DFT results

Crystal  Symmetry  Case  Functional  Remark  Result
hydroxylated hexagonal La2O3(0001), with 10.0 OH per nm²  -  band of the bend of OH bonded to three La (mixed with the bend of OH bonded to two La; the 2nd highest in wavenumber of 4 such; one mode per cell) at the reacting site before the step O-H* + HfCl4 → O-HfCl3* + HCl, 1.2 nm² cell  PBEsol  such values missed their lab check in r2SCAN+rVV10; one of several forms of this termination  band position (harmonic approximation) 847 cm⁻¹
amorphous SiO2 with 4.1 OH per nm²  -  band of the bend of OH bonded to Si (the highest in wavenumber of 3 such; one mode per cell) at the reacting site before the step O-H* + SiMe3(OMe) → O-SiMe2(OMe)* + CH4, 1.5 nm² cell  PBEsol  such values missed their lab check in r2SCAN+rVV10; one small patch, and a learned potential made the glass  band position (harmonic approximation) 1119 cm⁻¹
wurtzite GaN  P63mc  Ge on Ga's site next to interstitial F, charge 0, Cs symmetry, local vibrational mode: the 8th highest of 8 found about its light atoms, in a phonon gap  r2SCAN  its lab check passed, but had no case like this; further local modes may be missing  harmonic wavenumber ν̃ 388 cm⁻¹
MgO  Fm-3m  B on Mg's site next to N on O's site, charge 0, Cs symmetry, local vibrational mode: the 2nd highest of 4  HSE06 at r2SCAN's lattice  its lab check passed, but had no case like this  harmonic wavenumber ν̃ 983 cm⁻¹